First-principles data

F in P63/m by HSE06+D3 (remark: doubtful: two programs disagree under rVV10) => calculated smallest direct gap 6.721 eV
CsRbK2Au2Sb2 in Pm by PBE0 => calculated smallest direct gap 2.297 eV
Mo3Zn in Pm-3n, no. 223 by r2SCAN meta-GGA (remark: doubtful: the average over energy may be far from the value at the Fermi level itself, and can even change the other way) => density of states within about 0.2 eV of the Fermi level 0.610 states/eV per atom
BaCdSe2O6 in R-3, no. 148 by r2SCAN meta-GGA (remark: without LO-TO splitting) => top optical phonon 797 cm-1